Simulation summary

According to r2SCAN+D3(BJ), ordered PtSe₁.₅Te₀.₅ [P1, triclinic] has a mean atomic volume of 21.7 Å³ per atom.

At the r2SCAN+D4 level, a neutral selenium vacancy defect (Vac_Se) (site 5 of 5) in ordered CdS₀.₂₅Se₀.₆₂₅Te₀.₁₂₅ [Cm, monoclinic] (pure-element reservoirs, 32-atom supercell) (remark: doubtful: it includes the strain energy of another functional's geometry) shows a defect formation energy of 3.04 eV.

At the AM05 level, silicon at the aluminum position (Si_Al) (next to 2 As and 2 P) in Ga₂AlP₂As [Pmm2, orthorhombic] (1 in every 4 substituted) shows a calculated largest gap near E_F of 1.059 eV and a calculated E_LUMO − E_HOMO of 0.000 eV.

According to GGA-PBEsol, Rh₂In₃(0001) [P3̄m1, trigonal] (t_film = 16.4 Å) has a near-Fermi-level density of states (DOS, window half-width ≈ 0.2 eV) of 0.513 states/eV per atom.

According to HISS, thallium astatide(001) [Fm3̄m, cubic] (t_film = 3.5 Å) has a calculated minimum direct band gap of 3.021 eV.

According to r2SCAN+rVV10, a neutral C vacancy in Nb2InC MAX phase [P63/mmc] (32-atom cell) has a near-Fermi-level density of states (DOS, window half-width ≈ 0.4 eV) of 0.457 states/eV per atom.

At the GGA-PBEsol level, ordered Mg₀.₅Cd₀.₅B₂ [Pmmm, orthorhombic] shows a near-Fermi-level density of states (DOS, window half-width ≈ 0.4 eV) of 0.211 states/eV per atom and a MgB₂–CdB₂ mixing energy (P6/mmm endmembers as reference) of 6.030 meV per atom.

According to MS-B86bl, SrLa₂AlO [P4/mmm, tetragonal] has a near-Fermi-level density of states (DOS, window half-width ≈ 0.4 eV) of 0.496 states/eV per atom.

At the mBEEF level, neutral antisite titanium on the silicon sublattice (Ti_Si) (site 2 of 2) in Ti₂Si₂MoC₅ [R3m, rhombohedral] (pure-element reservoirs, 40-atom supercell) (remark: doubtful: it includes the strain energy of another functional's geometry) shows a defect formation energy of -0.06 eV.

At the r²SCAN level, platinum at the nickel position (Pt_Ni) in ZrNiCuZn [F4̄3m, cubic] (1 in every 8 substituted) shows a near-Fermi-level density of states (DOS, window half-width ≈ 0.4 eV) of 0.639 states/eV per atom.

According to MS1, the (100) surface of In2Ga2AlN5 [C2] (7.4 Å film) has a CBM depth below vacuum of 3.65 eV.

At the r²SCAN level, pentavanadium trisilicide [P6₃/mcm, hexagonal] shows a near-Fermi-level density of states (DOS, window half-width ≈ 0.4 eV) of 0.698 states/eV per atom, a spin polarisation in the vicinity of the Fermi level of 8.56 % and a maximum site-projected spin moment of 0.772 μ_B.

According to r²SCAN, a thin film exposing the (100) face of EuTiO₃Cl (ca. 9 Å thick, outermost oxygen exchanged for selenium) has a magnetic moment of 1.00 Bohr magnetons per atom.

According to mBEEF, molybdenum at the mercury position (Mo_Hg) in cinnabar-type mercury selenide (1 in every 12 substituted) (remark: doubtful: the moment doesn't fit the electron count, so bands are partly filled on this k-mesh) has a net μ_spin per cell of 2.438 μ_B and a maximum site-projected spin moment of 2.182 μ_B.

According to r²SCAN, manganese at the ruthenium position (Mn_Ru) (14-fold site) in CaNb₂Ru₃ [P4/mmm, tetragonal] (1 in every 12 substituted) has a substitution energy E_sub of 0.80 eV.

At the GGA-PBEsol level, a neutral boron interstitial defect (Bᵢ) in Ca₂AgN [Cmcm, orthorhombic] (32-atom host supercell) (remark: doubtful: it relaxed to a cell whose proportions differ from the given one's by over 8%) shows a calculated E_LUMO − E_HOMO of 0.000 eV.

According to GGA-PBEsol, Na₄MoN₂SO [P1, triclinic] has a m_e* of 1.24 m_0.

At the HSE06 level, a neutral lithium interstitial defect (Liᵢ) in infinite-layer CaCuO₂ (pure-element reservoirs, 32-atom supercell) (remark: doubtful: it includes the strain energy of another functional's geometry) shows a defect formation energy of 0.23 eV.

According to GGA-PBEsol, a neutral gold vacancy defect (Vac_Au) in Sc₅Rh₂Au [Fmmm, orthorhombic] (32-atom host supercell) has a near-Fermi-level density of states (DOS, window half-width ≈ 0.4 eV) of 0.984 states/eV per atom.

At the HSE06 level, a neutral phosphorus vacancy defect (Vac_P) (site 3 of 4) in In₂Ga₅P₄As₃ [Cm, monoclinic] (28-atom host supercell) shows a calculated largest gap near E_F of 0.532 eV and a calculated E_LUMO − E_HOMO of 0.000 eV.

According to GGA-PBEsol, tantalum at the niobium position (Ta_Nb) in Nb₂MoNi [P4/mmm, tetragonal] (1 in every 16 substituted) has a near-Fermi-level density of states (DOS, window half-width ≈ 0.4 eV) of 0.889 states/eV per atom.

According to r²SCAN, the (11-20) surface of wurtzite AlAs [P63mc] (18.0 Å film) has a surface formation energy of 0.79 J/m^2.

At the GGA-PBEsol level, Fe₅Al₆(001) [Immm, orthorhombic] (t_film = 11.8 Å) shows a vacuum work function of 4.65 eV.

According to SevenNet-0 (machine-learned potential), CaNiGe(100) [P4/nmm, tetragonal] (t_film = 12.4 Å) has a surface formation energy of 0.73 J/m^2.

According to LDA, SrCaRuH₆ [F4̄3m, cubic] (remark: doubtful) has a directional harmonic mean hole mass ⟨1/m_h*⟩⁻¹ of 9.177 m_0.

At the GGA-PBEsol level, ordered Ta₀.₇₅Nb₀.₂₅C [R3̄m, rhombohedral] shows a near-Fermi-level density of states (DOS, window half-width ≈ 0.4 eV) of 0.322 states/eV per atom.

According to HISS+SOC, W3MoSe7Te [Pm] has a calculated largest gap near E_F of 1.327 eV and a calculated E_LUMO − E_HOMO of 1.327 eV.

According to GGA-PBEsol, the (110) surface of MgNbCo2 [Fm-3m] (6.3 Å film) has a vacuum work function of 4.33 eV.

At the r²SCAN level, tetragonal silver cadmium iodide(101) [I4̄2m, tetragonal] (t_film = 22.7 Å) shows an ionization energy of 6.30 eV.

According to HSE06, a thin film exposing the (100) face of Pt₈Al (≈8-Å-thick layer, film plane {110} in the underlying cubic frame, outermost Pt exchanged for Ni) (remark: doubtful) has a vacuum work function of 3.87 eV.

At the DD-r2SCANH level, CaWO4 [C2/c] shows a calculated largest gap near E_F of 6.703 eV and a calculated E_LUMO − E_HOMO of 6.703 eV.

At the r2SCAN+D3(BJ) level, Si substituting for N (site 3 of 4) in Sr2NbN3 [C2/c] (1 in 12) (remark: doubtful) shows a calculated largest gap near E_F of 0.801 eV.